Calculated properties

t-Hf0.5Zr0.5O2 (110) slab in vacuum (P42/nmc, 6 cation layers), indexed on a 3.6 × 3.6 × 5.2 Å cell, Hf and Zr in alternate planes, at +1.5% biaxial strain, bare, held to its symmetry by r2SCAN+rVV10 (remark: not checked against measurements; keeps its phase only while its symmetry is held) -> effective coordination number in cation layer 1 from the surface, averaged over both faces 5.0, effective coordination number in cation layer 2 from the surface, averaged over both faces 6.0, effective coordination number in cation layer 3 from the surface, averaged over both faces 6.3
unsupported 8-cation-layer (011) slab cleaved from ferroelectric o-ZrO2 (Pca21), polar c direction, ε∥ = +1.5% (biaxial), each 39 Å² cell carrying 1 extra OH⁻ on its positive surface and 1 extra H⁺ on its negative surface by r2SCAN+rVV10 (remark: not checked against measurements) -> effective co-ordination number of cation layer 1, counting inwards from the face with positive bound polarisation charge 5.6, effective co-ordination number of cation layer 2, counting inwards from the face with positive bound polarisation charge 6.5, effective co-ordination number of cation layer 3, counting inwards from the face with positive bound polarisation charge 6.7, effective co-ordination number of cation layer 4, counting inwards from the face with positive bound polarisation charge 6.6, effective co-ordination number of cation layer 5, counting inwards from the face with positive bound polarisation charge 6.6, effective co-ordination number of cation layer 6, counting inwards from the face with positive bound polarisation charge 6.5
freestanding (001)-oriented rutile TiO2 (P42/mnm) film 10 cation layers thick, zero adsorbate coverage by r2SCAN+rVV10 (remark: not checked against measurements) -> effective coordination number in cation layer 1 from the surface, averaged over both faces 3.9, effective coordination number in cation layer 2 from the surface, averaged over both faces 4.8, effective coordination number in cation layer 3 from the surface, averaged over both faces 5.2, effective coordination number in cation layer 4 from the surface, averaged over both faces 5.4, effective coordination number in cation layer 5 from the surface, averaged over both faces 5.5
vacuum-separated HfO2 (011) slab containing 3 cation planes and constructed from the antipolar orthorhombic structure (space group Pbca), indices defined for lattice constants 10.0, 5.2, 5.0 Å, nothing adsorbed by r2SCAN+rVV10 (remark: not checked against measurements; the film left that phase as it relaxed, and what it became depends on the search) -> effective coordination number in cation layer 1 from the surface, averaged over both faces 5.2, effective coordination number in cation layer 2 from the surface, averaged over both faces 5.7
unsupported 4-cation-layer slab model of the (11-20) surface of α-Al2O3 (corundum, R-3c), indices defined for lattice constants 4.8, 4.8, 13.0 Å, nothing adsorbed by r2SCAN+rVV10 (remark: not checked against measurements) -> effective coordination number in cation layer 1 from the surface, averaged over both faces 4.5, effective coordination number in cation layer 2 from the surface, averaged over both faces 5.7
unsupported (11-20) nanosheet of 10 cation layers taken from the wurtzite polymorph of GaN (P6_3mc), under +2% biaxial strain, clean surfaces by r2SCAN+rVV10 (remark: not checked against measurements) -> effective coordination number in cation layer 1 from the surface, averaged over both faces 3.0, effective coordination number in cation layer 2 from the surface, averaged over both faces 4.0, effective coordination number in cation layer 3 from the surface, averaged over both faces 4.0, effective coordination number in cation layer 4 from the surface, averaged over both faces 4.0, effective coordination number in cation layer 5 from the surface, averaged over both faces 4.0